First-principles data

formula & symmetry & measured & method & remark & Curie Weiss temperature [K] \\
\hline
SnFeMnNb & No. 216 & - & r2SCAN meta-GGA & With all its spins parallel, the crystal lies 14 meV per spin above this order in r2SCAN, which is far less than in the model. So its spins don't follow the model, and none of these values can be relied on & 70 \\
Sc5Ga3Al & P63/mcm & - & r2SCAN meta-GGA & - & 43 \\
RuFeBa₂O₆ & No. 225 & - & r2SCAN meta-GGA & - & -325 \\
Al₂Ir₂NiVTi₂ & No. 115 & - & r2SCAN meta-GGA & - & -246 \\
Zr6CrAl2 & P-62m & - & r2SCAN meta-GGA & - & -498 \\
AgBiCuO4 & Imma & - & r2SCAN meta-GGA & - & 28 \\
EuI2 & Pnma & EuI2 (monoclinic, P21/c): Curie-Weiss temperature = 5 K & r²SCAN+U & - & 2.2 \\
Ti4Ni2In5 & P2/m & - & r2SCAN meta-GGA & - & 23 \\